(110)-oriented tetragonal Mg$_2$Rh$_3$In surface (P4/mmm), 8.9 Å slab by rev-vdW-DF2 => electronic density of states near the Fermi level (within about 0.2 eV) 0.665 states/eV per atom
(101)-oriented tetragonal LaAuO surface (P4/nmm), 10.6 Å slab by HSE12s => ionisation energy 4.08 eV
VMn5Ga4 (P4/mmm), (110) surface, 6.0 Å film by PBEsol (remark: doubtful) => electronic density of states near the Fermi level (within about 0.2 eV) 0.766 states/eV per atom, spin polarization around the Fermi energy -28.93 %, largest local magnetic moment (spin contribution) 3.164 μB
tetragonal Fe$_4$Pd$_4$Ni$_5$ (I4/m) by PBEsol (remark: without LO-TO splitting) => ω$_{max}$(Γ) 272 cm-1
triclinic Bi$_5$SbS$_4$Te$_5$ (P1), neutral bismuth-on-tellurium antisite (next to 2 Bi and 1 Sb), 30-atom host supercell by rVV10 => average outward relaxation of the first-neighbor shell around the defect -0.028 Å, largest displacement magnitude among host-lattice atoms 0.262 Å
orthorhombic Ta$_4$NbMo$_2$ (Cmmm) by r2SCAN => mass density 13.47 g/cm3, avg. NN distance r$_{NN}$ 2.691 Å, unit cell dimension a 5.148 Å, unit-cell parameter b 8.963 Å, lattice parameter c 5.391 Å, mean Nb–neighbor distance (4 nearest neighbors) 2.584 Å
ZnRhF6 (R-3) by r2SCAN => largest local magnetic moment (spin contribution) 0.641 μB
trigonal La$_2$Al$_2$PbGe$_3$ (P3m1) by OFR2 => computed band gap E$_g$ 0.00 eV
(010)-oriented orthorhombic Rh$_6$Zn$_5$B surface (Immm), 8.9 Å slab by PBEsol => E$_{vac}$ − E$_F$ 4.49 eV
Au3Ag7Zn (P3), neutral Au interstitial, 33-atom cell, from the pure elements by LDA (remark: doubtful: it includes the strain energy of another functional's geometry) => defect formation energy -1.39 eV
Y3PtIn3Sn2, (10-10) film, about 13 Å thick (on the ordered crystal's own axes), with Si for the outermost Sn by HSE06 => E$_{vac}$ − E$_F$ 3.33 eV
Bi3SbSe3Te3 (Cm) by r²SCAN+D3(BJ) => computed widest DOS gap near the Fermi level E$_F$ 0.510 eV, computed energy gap between occupied and unoccupied states 0.510 eV